C7H14ClNO2 (space group P21/m)
functional: r2SCAN+SOC
SOC-induced valence-band spin splitting: 0.00 meV
coefficient α of the SOC-induced valence-band spin splitting: 0.00 eV Å
spin-splitting energy ΔE (CB): 0.00 meV
spin-splitting parameter α of the conduction band: 0.00 eV Å

HgAsP (space group R3m)
functional: r2SCAN+SOC
SOC-induced valence-band spin splitting: 0.00 meV
spin-splitting energy ΔE (CB): 48 meV

CsYMgSe3 (space group Cmcm)
functional: r2SCAN+SOC
SOC-induced valence-band spin splitting: 0.00 meV
coefficient α of the SOC-induced valence-band spin splitting: 0.00 eV Å
spin-splitting energy ΔE (CB): 0.00 meV
spin-splitting parameter α of the conduction band: 0.00 eV Å

Pb₃Bi₂O₈ (space group C2/m, no. 12)
functional: r2SCAN+SOC
SOC-induced valence-band spin splitting: 0.00 meV
coefficient α of the SOC-induced valence-band spin splitting: 0.00 eV Å
spin-splitting energy ΔE (CB): 0.00 meV
spin-splitting parameter α of the conduction band: 0.00 eV Å

RbSrCdBr₅ (space group C2/c, no. 15)
functional: r2SCAN+SOC
SOC-induced valence-band spin splitting: 0.00 meV
coefficient α of the SOC-induced valence-band spin splitting: 0.00 eV Å
spin-splitting energy ΔE (CB): 0.00 meV
spin-splitting parameter α of the conduction band: 0.00 eV Å

Pd₃V₂S₈ (space group Pbam, no. 55)
functional: r2SCAN+SOC
SOC-induced valence-band spin splitting: 0.00 meV
coefficient α of the SOC-induced valence-band spin splitting: 0.00 eV Å
spin-splitting energy ΔE (CB): 0.00 meV
spin-splitting parameter α of the conduction band: 0.00 eV Å

CaGa₂Te₄ (space group I422, no. 97)
functional: r2SCAN+SOC
SOC-induced valence-band spin splitting: 0.00 meV
coefficient α of the SOC-induced valence-band spin splitting: 0.11 eV Å
spin-splitting energy ΔE (CB): 0.00 meV
spin-splitting parameter α of the conduction band: 0.09 eV Å

Tl₂Ag₂GeTe₄ (space group Fmm2, no. 42)
functional: r2SCAN+SOC
SOC-induced valence-band spin splitting: 9 meV
coefficient α of the SOC-induced valence-band spin splitting: 0.20 eV Å
spin-splitting energy ΔE (CB): 15 meV

FrRb₂Au₃P₂ (space group R-3m, no. 166)
functional: r2SCAN+SOC
SOC-induced valence-band spin splitting: 0.00 meV
coefficient α of the SOC-induced valence-band spin splitting: 0.00 eV Å
spin-splitting energy ΔE (CB): 0.00 meV
spin-splitting parameter α of the conduction band: 0.00 eV Å

Pb₂HgS₂I₂ (space group C2/m, no. 12)
functional: r2SCAN+SOC
SOC-induced valence-band spin splitting: 0.00 meV
coefficient α of the SOC-induced valence-band spin splitting: 0.00 eV Å
spin-splitting energy ΔE (CB): 0.00 meV
spin-splitting parameter α of the conduction band: 0.00 eV Å

HgCdTe2 (space group P-4m2)
functional: r2SCAN+SOC
SOC-induced valence-band spin splitting: 3 meV
spin-splitting energy ΔE (CB): 0.00 meV
spin-splitting parameter α of the conduction band: 0.82 eV Å

antifluorite rubidium monoxide
functional: r2SCAN+SOC
SOC-induced valence-band spin splitting: 0.00 meV
coefficient α of the SOC-induced valence-band spin splitting: 0.00 eV Å
spin-splitting energy ΔE (CB): 0.00 meV
spin-splitting parameter α of the conduction band: 0.00 eV Å

ordered Sr₀.₂Ca₀.₈Te (space group I4/mmm, no. 139)
functional: r2SCAN+SOC
SOC-induced valence-band spin splitting: 0.00 meV
coefficient α of the SOC-induced valence-band spin splitting: 0.00 eV Å
spin-splitting energy ΔE (CB): 0.00 meV
spin-splitting parameter α of the conduction band: 0.00 eV Å

C₁₄H₁₂CdN₆O₂S₂ (space group P2₁/c, no. 14)
functional: r2SCAN+SOC
SOC-induced valence-band spin splitting: 0.00 meV
coefficient α of the SOC-induced valence-band spin splitting: 0.00 eV Å
spin-splitting energy ΔE (CB): 0.00 meV
spin-splitting parameter α of the conduction band: 0.00 eV Å

Sr₄BiSbO (space group I4mm, no. 107)
functional: r2SCAN+SOC
SOC-induced valence-band spin splitting: 0.00 meV
spin-splitting energy ΔE (CB): 0.00 meV

BiCu3Co4O12 (space group Im-3)
functional: r2SCAN+SOC
SOC-induced valence-band spin splitting: 0.00 meV
coefficient α of the SOC-induced valence-band spin splitting: 0.00 eV Å
spin-splitting energy ΔE (CB): 0.00 meV
spin-splitting parameter α of the conduction band: 0.00 eV Å

C13H5F5O2 (space group P21)
functional: r2SCAN+SOC
SOC-induced valence-band spin splitting: 0.00 meV
spin-splitting energy ΔE (CB): 0.00 meV

InTa(PO₄)₂(SO₄) (space group Cc, no. 9)
functional: r2SCAN+SOC
SOC-induced valence-band spin splitting: 1 meV
spin-splitting energy ΔE (CB): 0.00 meV

FeSi-type osmium monosilicide (space group P2₁3, no. 198)
functional: r2SCAN+SOC
SOC-induced valence-band spin splitting: 370 meV
spin-splitting energy ΔE (CB): 210 meV
spin-splitting parameter α of the conduction band: 1.1 eV Å

Sb₂(HPO₃)₃ (space group P-1, no. 2)
functional: r2SCAN+SOC
SOC-induced valence-band spin splitting: 0.00 meV
coefficient α of the SOC-induced valence-band spin splitting: 0.00 eV Å
spin-splitting energy ΔE (CB): 0.00 meV
spin-splitting parameter α of the conduction band: 0.00 eV Å

K₂AgSbCl₆ (space group P-1, no. 2)
functional: r2SCAN+SOC
SOC-induced valence-band spin splitting: 0.00 meV
coefficient α of the SOC-induced valence-band spin splitting: 0.00 eV Å
spin-splitting energy ΔE (CB): 0.00 meV
spin-splitting parameter α of the conduction band: 0.00 eV Å

lead selenate (space group P2₁/c, no. 14)
functional: r2SCAN+SOC
SOC-induced valence-band spin splitting: 0.00 meV
coefficient α of the SOC-induced valence-band spin splitting: 0.00 eV Å
spin-splitting energy ΔE (CB): 0.00 meV
spin-splitting parameter α of the conduction band: 0.00 eV Å

triclinic rubidium niobate
functional: r2SCAN+SOC
SOC-induced valence-band spin splitting: 0.00 meV
coefficient α of the SOC-induced valence-band spin splitting: 0.00 eV Å
spin-splitting energy ΔE (CB): 0.00 meV
spin-splitting parameter α of the conduction band: 0.00 eV Å

TlCa₂AcSe₄ (space group P2/m, no. 10)
functional: r2SCAN+SOC
SOC-induced valence-band spin splitting: 0.00 meV
coefficient α of the SOC-induced valence-band spin splitting: 0.00 eV Å
spin-splitting energy ΔE (CB): 0.00 meV
spin-splitting parameter α of the conduction band: 0.00 eV Å